crystal	space group	method	remark	B/G ratio	v_l [km/s]	shear-wave speed c_s [km/s]	average sound velocity [km/s]	T_Debye [K]	minimum lattice thermal conductivity κ_min [W/mK]
LaMgAl3	I-4m2	DFT (r2SCAN)	metallic, and in good metals electrons carry most of the heat	1.56	5.77	3.39	3.76	397	0.88
Bi4Y2S9	P-3c1, No. 165	r2SCAN+rVV10	-	3.33	4.22	1.95	2.20	220	0.51